Within r²SCAN, SrCrHO2 (Pmma) is found to have a largest atomic magnetic moment of 2.19 μB, a μ_0M_s of 0.00 T and an E(lowest non-FM order) − E(FM) of -148 meV per magnetic atom.

Ca2Ti2Ni3Si3 (Pm) was studied in PBE, where its mean atomic volume equals 18.3 A^3/atom.

Rb2K2O(O2) (C2/m) was studied in r²SCAN+rVV10, where its density equals 3.24 g/cm³, its energy relative to the most stable decomposition products equals 45 meV atom⁻¹ and its cohesive energy E_c equals 2.87 eV atom⁻¹.

Within derived from G0W0 with the Wannier-Mott model (from r²SCAN), LiBaP (P-6m2) is found to have a calculated distance of the optical gap E_opt from 3.1 eV of 1.61 eV.